{"compound": "the gas-phase ligand exchange WF6 + Zn(C2H5)2 → W(C2H5)F5 + Zn(C2H5)F", "method": "ωB97X-D3(BJ)", "W-C distance (new bond in the first product) [Å]": 2.11, "W-C Mayer bond order (new bond in the first product)": 1.07, "Hirshfeld charge on the W in the first product [e]": 0.92, "Zn-F distance (new bond in the second product) [Å]": 1.76, "Zn-F Mayer bond order (new bond in the second product)": 0.79, "Hirshfeld charge on the Zn in the second product [e]": 0.56}
{"compound": "amorphous InGaZnO4", "system": "O atom (bonded to 3 Ga and 1 Zn; 2.65 Å from the defect) at an O vacancy holding one H (charge +1; as H on metal; the missing O was bonded to 1 In, 2 Ga and 1 Zn; nearest metals Ga at 1.9 Å, Zn at 2.1 Å, In at 2.3 Å, Ga at 2.5 Å and Ga at 2.9 Å)", "method": "r2SCAN meta-GGA", "remark": "such values missed their lab check; a learned potential made the glass", "quadrupole coupling C_Q of ¹⁷O [MHz]": -3.01, "field-gradient asymmetry η": 0.77}
{"compound": "one excess Ru atom in hydrogenated a-SiCN at 39 at.% H", "system": "in charge state 0, mean value across supercells", "method": "r2SCAN+rVV10 on r2SCAN geometries", "remark": "not checked against measurements; the glass is a bond-switching model; an electronic state is unsure; a saddle is unconfirmed; a lower path may be missing", "barrier to migrate 10 Å from its lowest site [eV]": 3.41}
{"compound": "amorphous Si3N4 with 4.3 NH2 and 4.3 NH per nm²", "system": "reaction [C2H3O2]* + Ru(PhEt)(Et-chd) → [C2H3O2]Ru(PhEt)* + Et-chd (Ru(PhEt)(Et-chd) = (1-ethyl-1,4-cyclohexadiene)(ethylbenzene)ruthenium) at a full inhibitor layer of acetic acid (bound by AcOH + NH2* → C2H3O2* + NH3; 4.3 per nm²), 1.16 nm² cell", "method": "HSE06-D3(BJ)//r2SCAN+rVV10", "remark": "not checked against measurements; its edge-sharing tetrahedra may be unusually reactive; one patch of a glass that a learned potential made; the slab has a lower form", "reaction energy (from the separated reactants to the separated products) [eV]": 1.97}
{"compound": "Rh on Ti's site in amorphous Ti42Si8N50", "system": "mean over sites", "method": "r2SCAN meta-GGA", "remark": "not checked against measurements; a learned potential made the glass; some hops don't start from their lowest state; some hops differ from the host atom's; other atoms move most in some hops; sites were chosen for an easy hop of the host's atom", "activation energy of the vacancy hop relative to Ti's own (barrier difference less binding) [eV]": 0.19}
{"compound": "a-Al₂O₃ between two Mo(110) contacts (6.2 extra O/nm²)", "system": "model's 15 O atoms bonded to three Mo and one Al in the amorphous Al2O3 in a stack", "method": "PBEsol on r2SCAN geometries", "remark": "atoms' shifts narrowly missed their lab check; one small model of the interface; the stack has a lower, rebuilt form; the shift's zero is unsure by a few tenths of an eV", "mean initial-state O 1s binding-energy shift (relative to the mean line 3 to 5.5 Å from the metal in the amorphous Al2O3) [eV]": 0.78, "lowest initial-state O 1s binding-energy shift (relative to the mean line 3 to 5.5 Å from the metal in the amorphous Al2O3) [eV]": 0.60, "highest initial-state O 1s binding-energy shift (relative to the mean line 3 to 5.5 Å from the metal in the amorphous Al2O3) [eV]": 1.09}
{"compound": "tBuOH adsorbed on bare NiSi(010), in the setting Pnma, whose b is the shortest axis", "system": "molecular adsorption, coverage 0.89 nm⁻²", "method": "r2SCAN+rVV10", "remark": "the thin slab distorts; the surface is metastable, as it has a lower form", "deformation energy of the surface [eV]": 0.06, "deformation energy of the adsorbate [eV]": 0.18, "interaction energy of the deformed adsorbate and surface [eV]": -1.57, "nonlocal dispersion term of the adsorption energy [eV]": -0.40}
{"compound": "HCOOH adsorbate on Cu(111)", "method": "rev-vdW-DF2", "remark": "this method missed its lab check on binding energies", "harmonic free energy of adsorption at 10 Pa (200 °C) [eV]": 0.73, "harmonic free energy of adsorption at 10 Pa (300 °C) [eV]": 0.96, "harmonic free energy of adsorption at 10 Pa (400 °C) [eV]": 1.19}
{"compound": "MoSi2", "space_group": "I4/mmm", "system": "off-center F on Mo's site", "method": "r2SCAN + defect scattering theory", "remark": "not checked against measurements; only the initial slope, as a whole at.% may add far less", "residual resistivity in the dilute limit (averaged over directions) [μΩ cm per at.%]": 79.1, "residual resistivity in the dilute limit (along a) [μΩ cm per at.%]": 108, "residual resistivity in the dilute limit (along c) [μΩ cm per at.%]": 21.3}
{"compound": "the reaction C2H6* → 2 CH3* on Ru(10-11)", "method": "rev-vdW-DF2", "remark": "not checked against measurements", "reaction energy (each species adsorbed separately) [eV]": -0.74}
{"compound": "gaseous Mo(NtBu)2Me2", "system": "name: bis(tert-butylimido)dimethylmolybdenum", "method": "ωB97X-D3(BJ)", "Mo-N distance (center to ligand) [Å]": 1.719, "Mo-C distance (center to ligand) [Å]": 2.121, "C-Mo-C angle [degrees]": 117, "C-Mo-N angle [degrees]": 107, "N-Mo-N angle [degrees]": 114}
{"compound": "α-alumina", "space_group": "No. 167", "system": "substitutional zirconium on the aluminum site (Zr(Al)), ground-state structure at each charge state q", "method": "r2SCAN meta-GGA", "remark": "not checked against measurements", "transition level above valence band (+1/0) [eV]": 5.41, "pressure coefficient of the transition level's height above the valence band (+1/0) [meV/GPa]": 10, "pressure coefficient of the transition level's depth below the conduction band (+1/0) [meV/GPa]": 40}
{"compound": "reaction Al(CH3CH(CH3)O)(N(CH3)2)* → Al(N(CH3)2)* + CH3CH(CH3)O* on Al-terminated γ-TiAl(110)", "method": "harmonic transition-state theory on RPBE//rev-vdW-DF2", "log10 of the forward rate constant in s⁻¹ (200 °C)": 4.6, "log10 of the forward rate constant in s⁻¹ (300 °C)": 6.2, "log10 of the forward rate constant in s⁻¹ (400 °C)": 7.3, "log10 of the backward rate constant in s⁻¹ (300 °C, per site at unit coverages)": 11.1}
{"compound": "elementary step CH₂NCH₂CH₂N* → CHNCH₂CH₂N* + H* at the Al/Ni-terminated (110) surface of NiAl", "method": "harmonic transition-state theory on r2SCAN+rVV10//rev-vdW-DF2", "remark": "the same calculation in rev-vdW-DF2 missed its lab check on barriers", "log10 of the forward rate constant in s⁻¹ (200 °C)": 6.1, "log10 of the forward rate constant in s⁻¹ (300 °C)": 7.4, "log10 of the forward rate constant in s⁻¹ (400 °C)": 8.4, "log10 of the backward rate constant in s⁻¹ (300 °C, per site at unit coverages)": 5.0}
{"compound": "gaseous YCl3(AsH3)⁻", "system": "doublet, anion of: (arsine)trichloroyttrium", "method": "ωB97X-D3(BJ)", "Hirshfeld spin population on the arsine ligand": 0.26}
{"compound": "rutile phase of TiO₂", "system": "(100) film at -2% biaxial strain, space group Pnnm, the ideal rutile cell's axes", "method": "DFT-LDA", "remark": "the same calculation in r2SCAN+rVV10 missed its lab check; r2SCAN+rVV10 missed a lab check of how strain shifts anatase's soft mode; undoped rutile TiO2 comes out much too soft", "soft-mode frequency along a [cm-1]": 135, "soft-mode frequency along b [cm-1]": 162, "soft-mode frequency along c [cm-1]": 171, "soft-mode share of the ionic permittivity along a": 0.97, "soft-mode share of the ionic permittivity along b": 0.95, "soft-mode share of the ionic permittivity along c": 1}